When AgCu4F8 (C2/m) is calculated with r2SCAN+rVV10, the DOS within ~0.4 eV of E_F is 0.368 states/eV per atom, the DOS spin polarization near E_F is -100 % and the maximum site-projected spin moment is 0.626 μB.

When gold-site copper (8-fold site) in Ba3Au8Sn3 (C2/m) (12.5% Cu) is calculated with rMS-RPBEl, the DOS within ~0.4 eV of E_F is 0.411 states/eV per atom.